Calculated properties

[r2SCAN molecular dynamics] α-cristobalite SiO2(101) with 4.9 F per nm², then modified (O replaced by 2 F: 3.7 per nm²), recoil ejection of SiF3 from the surface, one run with SiF3 recoiling as a unit at an initial 10.96 eV along the outward normal, bound to the surface by 1 Si–O bond, its Si starting 1.02 Å below the uppermost atom, 1.63 nm² supercell at 0 K: angle between the SiF3O velocity and the surface normal at the moment of escape = 35 degrees, lateral center-of-mass kinetic energy of SiF3O upon detachment from the surface = 0.28 eV, ro-vibrational KE of SiF3O upon detachment from the surface = 0.12 eV, total kinetic energy of the slab atoms at the moment the SiF3O comes clear = 1.17 eV, largest substrate-atom displacement u_max at the instant the emitted SiF3O gets clear = 2.97 angstrom